Computed values

According to TM, tetragonal MnIr2Co (I-4m2, no. 119) (remark: doubtful: it includes the strain energy of another functional's geometry) has an enthalpy of formation of -0.1 eV per atom.
According to HSE06 hybrid DFT, hexagonal ZrNb3N4 (P-6m2, no. 187) (remark: doubtful: it includes the strain energy of another functional's geometry) has an enthalpy of formation of -1.4 eV per atom.
At the PET-MAD-S 1.6 (machine-learned potential) level, Mg2YAs2 (P-3m1) shows an enthalpy of formation of -1.0 eV per atom.
According to MACE-MPA-0 (machine-learned potential), hexagonal FeAl6Si2 (P-62m, no. 189) has an enthalpy of formation of -0.1 eV per atom.
According to HSE06 hybrid DFT, hexagonal Sc3Ga (P63/mmc, no. 194) (remark: doubtful: it includes the strain energy of another functional's geometry) has an enthalpy of formation of -0.3 eV per atom.
According to r²SCAN+SOC, monoclinic Ba3CuIn (C2/m, no. 12) (remark: doubtful: it includes the strain energy of another functional's geometry) has an enthalpy of formation of -0.2 eV per atom.
According to DFT (PBEsol), tetragonal PdNi2Zn3 (P4/mmm, no. 123) has an enthalpy of formation of -0.4 eV per atom.
At the r²SCAN+rVV10 level, monoclinic HgPb2Br4 (C2/m, no. 12) shows an enthalpy of formation of -1.0 eV per atom.
At the MS1 level, tetragonal ordered Hf0.8Ti0.2N (I4/m, no. 87) (remark: doubtful: it includes the strain energy of another functional's geometry) shows an enthalpy of formation of -1.7 eV per atom.
According to r²SCAN+rVV10, rock salt chromium nitride (Fm-3m, no. 225) (remark: not the ground state; doubtful: it includes the strain energy of another functional's geometry) has an enthalpy of formation of -0.8 eV per atom. In experiments on it, the formation enthalpy is -124 kJ/mol (cubic).
According to r2SCAN meta-GGA, monoclinic PtNi6Zn2 (C2/m, no. 12) has an enthalpy of formation of -0.1 eV per atom.
At the DFT (PBEsol) level, rhombohedral Fe3Co3Ni2 (R-3m, no. 166) shows an enthalpy of formation of 0.0 eV per atom.
At the HSE06 hybrid DFT level, monoclinic Rh2Pt4In7Sn (Pm, no. 6) shows an enthalpy of formation of -0.5 eV per atom.
According to DFT (PBEsol), tetragonal Sr2Cu (I4/mcm, no. 140) has an enthalpy of formation of 0.1 eV per atom.
At the OFR2 level, TiHf6Zr2 (Amm2) shows an enthalpy of formation of 0.1 eV per atom.
According to DFT (PBEsol), tetragonal HfFeGe (P4/nmm, no. 129) has an enthalpy of formation of -0.6 eV per atom.
At the PET-OMat-S (machine-learned potential) level, TaNb2C2 (R-3m) shows an enthalpy of formation of -0.6 eV per atom.
At the r²SCAN+D3(BJ)-ATM level, tetragonal Hf3Pd5 (P4/mmm, no. 123) (remark: doubtful: it includes the strain energy of another functional's geometry) shows an enthalpy of formation of -0.8 eV per atom.
According to LAK, TaRuAu (I4mm) (remark: doubtful: it includes the strain energy of another functional's geometry) has an enthalpy of formation of -0.2 eV per atom.
According to r2SCAN meta-GGA, tetragonal AlBSb2 (I-42d, no. 122) has an enthalpy of formation of 0.3 eV per atom.
At the DFT-LDA level, monoclinic TaS5 (P21/m, no. 11) (remark: doubtful: it includes the strain energy of another functional's geometry) shows an enthalpy of formation of -0.6 eV per atom.
At the r2SCAN meta-GGA level, rhombohedral Hf4Zr3Ti3Cu2 (R-3m, no. 166) shows an enthalpy of formation of 0.1 eV per atom.
At the rev-vdW-DF2 level, trigonal Rh2Co3Ni (P3m1, no. 156) (remark: doubtful: it includes the strain energy of another functional's geometry) shows an enthalpy of formation of 0.1 eV per atom.
According to PBEsol+D3(BJ), monoclinic ordered Al0.5Ga3.5C3 (Pm, no. 6) (remark: doubtful: it includes the strain energy of another functional's geometry) has an enthalpy of formation of 0.4 eV per atom.